Calculated properties

Nb (space group P63/mmc), Ta substituting for Nb (16-fold site), 1 in 36 by hybrid DFT (HSE06) -> N(E) within ~0.4 eV of E_F 0.613 states/eV per atom
KTlInTiCl6 (space group R3) by vdW-DF -> N(E) within ~0.4 eV of E_F 0.415 states/eV per atom, spin polarization around the Fermi energy 99.66 %, maximum local spin moment 0.939 μB, formation energy referenced to the R-3 phases of Tl2InTiCl6 and K2InTiCl6 1.014 meV/atom
Ta2W6NbMo (space group Amm2) by optB86b-vdW -> N(E) within ~0.4 eV of E_F 0.483 states/eV per atom
CrMnPd6 (space group P4/mmm), Cu-for-Mn substitution (Cu(Mn)), 1 out of 4 by r²SCAN+rVV10 -> N(E) within ~0.4 eV of E_F 1.074 states/eV per atom, spin polarization around the Fermi energy 22.22 %, net magnetic moment of the simulation cell (spin only) 27.93 μB, maximum local spin moment 4.307 μB
RhCoAl2 (space group Fm-3m), Ga-for-Co substitution (Ga(Co)), 1 out of 8 by mBEEF -> N(E) within ~0.4 eV of E_F 0.465 states/eV per atom
Ti3Cu2Al (space group P4/mmm), Pt substituting for Cu, 1 in 8 by DFT (r2SCAN) -> N(E) within ~0.4 eV of E_F 1.002 states/eV per atom
famatinite-type Cu3SbSe4, Bi-for-Sb substitution (Bi(Sb)), 1 out of 4 by DFT (r2SCAN) -> N(E) within ~0.4 eV of E_F 0.402 states/eV per atom
La2Pt3InGe4 (space group P-4m2) by rev-vdW-DF2 -> N(E) within ~0.4 eV of E_F 0.330 states/eV per atom